amorphous 5:1:3 indium-gallium-zinc oxide, In atom (neighbours O at 2.04, 2.11, 2.18 and 2.28 Å; H at 1.84 Å; nearest metal Zn at 3.28 Å; 1.84 Å from the defect) at an O vacancy holding one H (charge +1; as H on metal; the missing O was bonded to 2 In, 1 Ga and 1 Zn; nearest metals In at 2.0 Å, In at 2.2 Å, Zn at 2.5 Å, Ga at 2.8 Å and Zn at 3.6 Å); r2SCAN (remark: such values missed their lab check, which had only other elements; a learned potential made the glass; the structure isn't a minimum in HSE06); ¹¹⁵In nuclear quadrupole coupling constant (C_Q) -204 MHz; asymmetry parameter of the nuclear quadrupole interaction 0.49
the gas-phase reaction SbCl2(NHMe) → SbCl2 + NHMe; PBE0-D3(BJ); Sb-N bond length to the leaving ligand in the reactant 1.988 Å; summed Wiberg-Mayer bond order to the departing ligand 0.95; relaxed stretching force constant of the bond being broken 281 N/m; Bader charge of the leaving ligand in the reactant -0.46 e; electronic bond dissociation energy without fragment relaxation 268 kJ mol⁻¹
amorphous-phase SiO2, reaction Si-O + H2S → Si-SH + H-O of one molecule with one Si-O bond, at one 1.63 Å bond picked for a low transition state, with the attacked Si bonded to 4 O, and the leaving O to 2 Si at an angle of 117° to the bond; transition-state theory on r²SCAN+rVV10 (remark: not checked against measurements; a learned potential made the glass; may be several orders of magnitude too high; no tunnelling or back reaction); log10 of the rate constant in s⁻¹ from the pre-reaction complex at 25 °C -9.5; log10 per-bond rate (s⁻¹, equilibrated with 1 bar of gas, 25 °C) -13.6
dissociation of Fe(CO)4⁺ into Fe(CO)3⁺ and CO in the gas phase; ωB97M-V//ωB97X-D3(BJ) (remark: not checked against measurements; unsure, as CCSD(T) disagrees; a ground state's spin is unsure); D(0 K) 0.93 eV
fcc Cu(100) roughened by a compact island of about half a monolayer of its own atoms, 102 Å² surface cell; r²SCAN + Boltzmann transport (remark: this method missed its lab check); surface diffuseness 1 − p (0 = fully specular) 0.488; resistivity increase due to surface scattering times film thickness, per surface, for thick films 5.56 μΩ cm nm
Si(100)-(2×1), with one H on each dimer atom, O atom (in C3H6O2; bonded to H and C) of reacted EtCOOH (inserted into a surface Si-Si bond), coverage 0.85 per nm²; HSE06 ΔSCF on r²SCAN+rVV10 geometries (remark: not checked against measurements; other products may be lower); core-level O 1s binding-energy shift (relative to O bonded to H and C in gaseous EtCOOH) -2.52 eV
an isolated pair of neutral Co and Ba atoms, lowest electronic state found, relative to the separate atoms; scalar-relativistic LDA (remark: not checked against measurements); interaction energy at a separation of 2.2 Å -3.233 eV
cubic Y2O3 (space group Ia-3), Mo on Y's site, on the 8a site with 6 O neighbours at a mean 2.28 Å; DD-RSH-CAM; Mo–O nearest-neighbour bond length for charge -1 2.19 Å; Mo dopant offset from the lattice site at q = -1 0.11 Å
clean (100) surface of TiN, reaction AlMe3 → C3H8Al* + H* (by C-H scission, on the surface's metal atoms; AlMe3 = trimethylaluminium), 1.16 nm² cell; optB88-vdW//r²SCAN+rVV10 (remark: r2SCAN+rVV10 missed its lab check on barriers); reaction barrier from the adsorbed state 1.89 eV; transition-state energy relative to the separated reactants -0.01 eV
amorphous HfO2 with 6.7 OH per nm², F atom (bonded to Si, and to Hf of the surface) of intact adsorbed SiF4, coverage 0.84 per nm²; HSE06 ΔSCF on r²SCAN+rVV10 geometries (remark: not checked against measurements; one small patch, and a learned potential made the glass); F 1s binding energy shift relative to F bonded to Si in gas-phase SiF4 -4.41 eV
cubic diamond (C), point defect Al_i, charge -1, no free-carrier scattering, 1e20 defects/cm³; r²SCAN + T-matrix and Boltzmann transport (remark: this method missed its lab check on dopants that give free carriers); LTC at 300 K with the defect modelled as massless and altering only the interatomic force constants 587 W m⁻¹ K⁻¹
aqueous C4H6NO4⁻, singlet, protonated at amine N; ligand, in any protonation state: iminodiacetate; B3LYP-D4/C-PCM with 12 explicit outer waters; average number of HBs donated to the outer solvating waters 1.7; mean number of HOH···solute hydrogen bonds from the outer waters 7.7
a-InGaZnO4 obtained at a quenching rate of 270 K ps⁻¹, metal with a share of the trapped electrons at an O vacancy holding one H (charge -1; with two electrons trapped on metals); r2SCAN (remark: such values missed their lab check, which had only other elements; a learned potential made the glass; most sites may ionize in a larger cell; some sites aren't minima in HSE06; most sites include a lasting rearrangement of the glass; most sites are probably less stable than at charge +1); ¹¹⁵In NMR quadrupolar coupling magnitude abs(C_Q), averaged over the 6 sites with 5 In–O bonds each 255 MHz
(2×2)-O_hcp/Ru(0001) at θ_O = 0.25, Si atom (bonded to 3 H, and to 3 Ru of the surface) of intact adsorbed SiH3, coverage 0.99 per nm²; PBEsol ΔSCF on r²SCAN+rVV10 geometries (remark: not checked against measurements; at best metastable, as a reacted form is lower); shift in Si 2p3/2 core ionisation energy (binding energy plus adsorbate-free surface work function) relative to silicon attached to 4 H in SiH4 gas -2.32 eV
α-Si3N4, point defect Zr_Si, on the 6c site with 4 N neighbours at a mean 1.74 Å; DD-RSH-CAM (remark: this charge state isn't settled); Zr–N nearest-neighbour bond length for charge +2 1.99 Å; Zr dopant offset from the lattice site at q = +2 1.66 Å; Zr–N nearest-neighbour bond length for charge 0 1.98 Å; Zr dopant offset from the lattice site at q = 0 0.14 Å; Zr–N nearest-neighbour bond length for charge -1 2.01 Å; Zr dopant offset from the lattice site at q = -1 0.28 Å
Rh(acac)(CO)2 adsorbed on Rh(111) precovered with 1.3 acac per nm², 1.57 nm² cell, acac: acetylacetonate; r²SCAN+rVV10//rev-vdW-DF2 (remark: the same calculation in rev-vdW-DF2 missed its lab check on clean surfaces; the slab's lower magnetic state isn't used); Ead (negative = bound) -3.89 eV; shift in adsorption energy vs. the clean surface (positive if weaker) 0.06 eV
unsupported 10-cation-layer slab model of the rutile (P42/mnm) TiO2 (001) surface, 2×2 cell, with 2 H2O taken up on each face per 84 Å² cell; one-shot HSE06 on r²SCAN+rVV10 orbitals and geometries (remark: this method missed its lab check; sensitive to the arrangement of H; the k-mesh can miss a band edge); ionization energy from the bulk VBM averaged over both surfaces 7.74 eV
rock salt AlN with Si on 6.25% of the cation sites and compensating vacancies on 2.08% of the cation sites, stress-free, one quasi-random Al44Si3N48 cell; r²SCAN+rVV10 (remark: not checked against measurements); lattice constant a 4.024 Å
chlorine–scandium neutral-atom pair in isolation, lowest electronic state found, head-on collision, by centre-of-mass energy; scalar-relativistic CCSD(T) (remark: not checked against measurements); r_min at 1 eV 1.670 Å; r_min at 3 eV 1.608 Å; r_min at 10 eV 1.458 Å; r_min at 30 eV 1.240 Å; r_min at 100 eV 0.948 Å; r_min at 300 eV 0.711 Å
one N atom replacing one O atom in amorphous In-Ga-Zn oxide (In:Ga:Zn atomic ratio 1:1:2), at an O site originally bonded to Ga at 1.79 Å, Ga at 1.85 Å, Zn at 1.94 Å; r2SCAN (remark: a learned potential made the glass; not checked against measurements, and a related check on crystals missed; one site in one model); ΔE_rxn of O vacancy filling (½N2 reference, charge 0 → -1, EF = EC, negative when favored) 0.44 eV; ΔE_rxn of O vacancy filling (½N2 reference, charge +2 → -1, EF = EC, negative when favored) 0.76 eV
Ni(CO)4 adsorbate on the Al/Ni-terminated NiAl(110) facet; optB88-vdW//rev-vdW-DF2 (remark: the same calculation in rev-vdW-DF2 missed its lab check); Ead (negative = bound) -0.57 eV; ΔEf [Ni(s), CH4(g), H2O(g), H2(g) reference] 7.20 eV
AlBr2Cl* ⟶ AlBr2* + Cl* at the Al-terminated (110) facet of γ-phase TiAl; rev-vdW-DF2; Al–Cl distance in the transition state, breaking bond 3.13 Å; modulus of the imaginary harmonic frequency of the transition structure on a rigid slab 63 cm⁻¹; Bader charge on the adsorbate in the transition state (net) -1.53 e; ZPE correction to the forward barrier -0.01 eV
alpha-GeTe (space group R3m), interstitial Cl, in the growth that favours it most, with chemical potentials relative to the elements of -1.42 eV for Cl; r²SCAN+rVV10 with HSE06 band edges (remark: a lower state may be missing; the guest may have taken a host atom's site; not checked against measurements); E_f(q = -1, EF = E_VBM) 2.13 eV; defect formation energy E^f for a mid-gap Fermi level 1.77 eV
adsorbate-free Mo(110), surface Mo atom (bonded to 10 Mo, and to Cl and Mo of the adsorbate; level with the adsorbate-free surface's top heavy atom; one of 2 alike) beside intact adsorbed MoCl5, coverage 0.89 per nm²; r²SCAN on r²SCAN+rVV10 geometries (remark: may be in another magnetic state; at best metastable, as a reacted form is lower); Q_Bader of Mo (ground state) 0.15 e; Bader charge on Mo in the core-hole state, including the charge of the hole -0.31 e
MoSi2 (space group I4/mmm), randomly placed Mo atoms on Si sites, 12.2 per 100 lattice sites, or 18% of the Si sites, atoms at rest, averaged over directions; LDA + Kubo-Greenwood on PBEsol geometries (remark: not checked against measurements; the true value may be far higher, owing to localization; the host has few or slow carriers, so it may be off severalfold; run without spin, though such a defect may be magnetic; a cell changed shape, which a film might not allow); ρ_res 313 μΩ·cm; residual resistivity per unit defect concentration 26 μΩ cm per % of sites
t-Te, point defect N_Te, in the growth that favours it most, with chemical potentials relative to the elements of -1.03 eV for N and 0 eV for Te; r²SCAN+rVV10 with HSE06 band edges (remark: an unsure finite-size correction; not checked against measurements); E_f(q = +1, EF = E_VBM) 4.15 eV; E_f(q = -1, EF = E_VBM) 4.09 eV; defect formation energy E^f for a mid-gap Fermi level 3.78 eV
native oxide of molybdenum, modeled as amorphous MoO3 with 4.1 OH per nm², reaction OH* + Hacac → acac* + H2O (Hacac = acetylacetone (enol)), 1.46 nm² cell; r²SCAN+rVV10 (remark: not checked against measurements; one patch of a glass that a learned potential made); energy of the adsorbed products relative to the separated reactants -0.57 eV; reaction energy between isolated reactants and isolated products 0.78 eV; reaction energy including product desorption, relative to the separated reactants, with the surface annealed -0.15 eV; product desorption energy 1.36 eV
an isolated pair of neutral Rb and Sr atoms, lowest electronic state found, spin-unrestricted; scalar-relativistic Hartree-Fock (remark: unlike r2SCAN's); difference between the numbers of majority- and minority-spin electrons at 0.45 Å 3; difference between the numbers of majority- and minority-spin electrons at 1.1 Å 5; difference between the numbers of majority- and minority-spin electrons at 1.2 Å 5
amorphous-phase Ga2O3, reaction Ga-O + H2O → Ga-OH + H-O of one molecule with one Ga-O bond, at one 1.82 Å bond picked as typical, with the attacked Ga bonded to 4 O, and the leaving O to 3 Ga at angles of 119° and 133° to the bond; transition-state theory on r²SCAN+rVV10 (remark: not checked against measurements; a learned potential made the glass; other bonds change too; the search is unsure in glasses with a metal; the attacked bond doesn't fully break; no tunnelling or back reaction); log10 of the rate constant in s⁻¹ from the pre-reaction complex at 400 °C -1.2; log10 per-bond rate (s⁻¹, equilibrated with 1 bar of gas, 400 °C) -3.6; log10 of the rate constant in s⁻¹ from the pre-reaction complex at 900 °C 5.0; log10 per-bond rate (s⁻¹, equilibrated with 1 bar of gas, 900 °C) 0.2
gaseous TaCl(OEt)⁻, triplet, anion of: chloro(ethoxo)tantalum; r²SCAN-D4//ωB97X-D3(BJ) (remark: the singlet is spin-contaminated, so the true gap is probably about twice this; a ground state's spin is unsure); S–T gap E_singlet − E_triplet (without ZPVE) -0.10 eV
LiBi (space group P4/mmm); PBEsol; a 3.319 Å; c lattice constant 4.192 Å [measured: a = 3.361 Å (tetragonally distorted CsCl (AuCu type), CsCl-like cell, one formula unit)]
adsorbed IrF on Ir(211); optB88-vdW//rev-vdW-DF2 (remark: the same calculation in rev-vdW-DF2 missed its lab check); ΔEf (vs. Ir(s), HF(g), H2(g)) -0.31 eV